Calculated properties

Task: estimate the r²SCAN+rVV10 result for the reaction CH3* + H* → CH4(g) (recombinative desorption) at neighbouring atoms of two dimers in one row (Ge-CH3 and Ge-H) on otherwise uncovered germanium (001) surface with 2×1 periodicity (lateral cell area of 2.56 nm²) (remark: this method missed its lab check on barriers).
Answer: activation barrier 2.63 eV and reverse barrier (from the adsorbed products) 1.96 eV

Task: estimate the rev-vdW-DF2//r²SCAN+rVV10 result for the reaction O-Cu(acac)* + HCOOH → O-Cu(O2CH)* + Hacac (co-reactant's ligand exchange; following O-H* + Cu(acac)2 → O-Cu(acac)* + Hacac; the grafted Cu is bonded to one O of the surface) on α-cristobalite SiO2(101) with 4.9 single Si-OH groups per nm² (lateral cell area of 1.63 nm²) (remark: r2SCAN+rVV10 missed its lab check on barriers; a higher saddle may lie on the way).
Answer: activation barrier (from the adsorbed state) 1.11 eV, transition-state energy (relative to the separated reactants) 0.22 eV, reverse barrier (from the adsorbed products) 0.16 eV and overall barrier (largest rise from any state to a later one, desorption included) 1.82 eV